{"compound": "TiNbCo6", "space_group": "P4/mmm, No. 123", "system": "+2% uniaxial strain along [001]", "method": "DFT-PBEsol", "mean transverse strain [%]": -0.673}
{"compound": "SnGeSb4Te8", "system": "isolated sheet", "method": "DFT-PBEsol", "mean electron mass [electron masses]": 0.10}